Simulation summary

Calculations on Al6CuNiPt2 in P3m1 with r2SCAN+SOC yield a density of states within about 0.4 eV of the Fermi level of 0.198 states/eV per atom.
With DFT (PBEsol), we obtain for francium astatide (110) in Pm-3m (t_film = 9.9 Å) a computed band gap of 2.41 eV.
Calculations on MoPt2S3Se2Te in P1 with hybrid DFT (HSE06) yield a computed band gap of 0.70 eV.
Calculations on La8Zn (110) in I4/mmm (t_film = 7.5 Å) with DFT (PBEsol) yield a surface energy of 0.83 J/m².
With DFT (PBEsol), we obtain for neutral V_{Si} (5-fold site) in Ca2MgPt4Si3 in P-4m2 (supercell of 30 atoms) a density of states within about 0.4 eV of the Fermi level of 0.506 states/eV per atom.
Calculations on Fe11Si in Cmmm with MACE-MPA-0 (machine-learned potential) (remark: without LO-TO splitting) yield a highest zone-center phonon of 303 cm⁻¹.
With HISS, we obtain for AgCu2LiO4 in Pmm2 (remark: doubtful: a missing or small moment may come from starting with too little spin, or none) a computed band gap of 0.00 eV.
Calculations on As2K3Na2Rb (11-20) in P3m1 (t_film = 8.0 Å) with hybrid DFT (HSE06) yield a mean distance to the nearest neighbour of 3.157 Å, a distance between the film's outermost nuclei of 7.801 Å and a shortest distance between two atoms of 2.864 Å.
With PET-MAD-S 1.6 (machine-learned potential), we obtain for AgRa2ReS2O4 in I4/mmm a highest zone-centre vibration of the computed cell of 735.8 cm⁻¹.
With MACE-MPA-0 (machine-learned potential), we obtain for Co2GeLa2Si in P4mm a bulk modulus of 51 GPa.
With r2SCAN+SOC, we obtain for Nb2TaW8 (001) in C2/m (t_film = 20.6 Å) a density of states within about 0.2 eV of the Fermi level of 0.559 states/eV per atom.
Calculations on MgNi2Cu3 in R-3m with DFT (PBEsol) yield a density of states within about 0.4 eV of the Fermi level of 0.651 states/eV per atom, a shear modulus (Hill average) of 60.90 GPa, a Young's modulus (Hill average) of 160.5 GPa, an elastic constant C11 of 241.4 GPa, an elastic constant C12 of 118.2 GPa and an elastic constant C13 of 82.35 GPa.
With AM05, we obtain for neutral H_{i} in Cl6In2RbY in R3 (supercell of 30 atoms) a computed widest gap near the Fermi level of 1.929 eV and a computed gap between filled and empty levels of 0.377 eV.
Calculations on AlRu4Ti3 (100) in I4/mmm (t_film = 4.3 Å) with r2SCAN+D3(BJ)-ATM yield a density of states within about 0.2 eV of the Fermi level of 0.827 states/eV per atom.
Calculations on neutral Zn_{Cd} in CdGeO4Zn in Cmcm (supercell of 28 atoms) with hybrid DFT (HSE06) yield a computed widest gap near the Fermi level of 3.018 eV and a computed gap between filled and empty levels of 3.018 eV.
With hybrid DFT (HSE06), we obtain for neutral V_{Fr} in FrInO2 in I-42d (supercell of 32 atoms) a computed widest gap near the Fermi level of 2.846 eV, a computed gap between filled and empty levels of 0.000 eV, a net spin moment of the cell of 1 μB and a largest spin moment on one atom of 0.074 μB.